{"compound": "cotunnite-type lead dibromide", "space_group": "Pnma", "method": "DFT (r2SCAN)", "electronic permittivity by r2SCAN": 5.56}
{"compound": "YbBrF", "space_group": "P4/nmm", "method": "DFT (r2SCAN)", "electronic permittivity by r2SCAN": 4.09}
{"compound": "Ca2SeI2", "space_group": "R-3m", "method": "DFT (r2SCAN)", "electronic permittivity by r2SCAN": 4.10}
{"compound": "Na2PtS2", "space_group": "Cmc21", "method": "DFT (r2SCAN)", "electronic permittivity by r2SCAN": 5.69}
{"compound": "magnesium selenide", "space_group": "P4332", "measured": "MgSe (rock salt, Fm-3m): electronic permittivity = 5.9", "method": "DFT (r2SCAN)", "electronic permittivity by r2SCAN": 2.85}
{"compound": "Sr2ICl3", "space_group": "P3m1", "method": "DFT (r2SCAN)", "electronic permittivity by r2SCAN": 3.02}
{"compound": "Li3AsSe4", "space_group": "I-42m", "method": "DFT (r2SCAN)", "electronic permittivity by r2SCAN": 5.08}
{"compound": "BaCaIrH5", "space_group": "P4/nmm", "method": "DFT (r2SCAN)", "electronic permittivity by r2SCAN": 7.36}
{"compound": "Ra2BaTeO6", "space_group": "Fm-3m", "method": "DFT (r2SCAN)", "electronic permittivity by r2SCAN": 3.76}
{"compound": "Cs4SnF6", "space_group": "Cm", "method": "DFT (r2SCAN)", "electronic permittivity by r2SCAN": 2.47}
{"compound": "Be4In3Al5S16", "space_group": "Pm", "method": "DFT (r2SCAN)", "electronic permittivity by r2SCAN": 6.16}
{"compound": "trigonal lithium potassium sulphate", "method": "DFT (r2SCAN)", "electronic permittivity by r2SCAN": 2.19}
{"compound": "tetragonal lithamide", "method": "DFT (r2SCAN)", "electronic permittivity by r2SCAN": 2.58}
{"compound": "KSrBiF6", "space_group": "P3", "method": "DFT (r2SCAN)", "electronic permittivity by r2SCAN": 2.53}
{"compound": "KF", "space_group": "Fm-3m", "measured": "electronic permittivity = 1.85", "method": "DFT (r2SCAN)", "electronic permittivity by r2SCAN": 1.93}
{"compound": "Sr2PbTiO6", "space_group": "P21/c", "method": "DFT (r2SCAN)", "electronic permittivity by r2SCAN": 5.27}
{"compound": "Sr2MgPoO6", "space_group": "R3", "method": "DFT (r2SCAN)", "electronic permittivity by r2SCAN": 3.73}
{"compound": "disodium disulfate", "space_group": "C2", "method": "DFT (r2SCAN)", "electronic permittivity by r2SCAN": 2.19}
{"compound": "NaSiBO4", "space_group": "I-4", "method": "DFT (r2SCAN)", "electronic permittivity by r2SCAN": 2.46}
{"compound": "potassium strontium orthovanadate", "space_group": "Pnma", "method": "DFT (r2SCAN)", "electronic permittivity by r2SCAN": 3.17}
{"compound": "Cs2AgICl6", "space_group": "I4/mmm", "method": "DFT (r2SCAN)", "electronic permittivity by r2SCAN": 7.20}
{"compound": "Cu2MgSiTe4", "space_group": "I-42m", "method": "DFT (r2SCAN)", "electronic permittivity by r2SCAN": 9.03}
{"compound": "BiB3S6", "space_group": "R3", "method": "DFT (r2SCAN)", "electronic permittivity by r2SCAN": 5.75}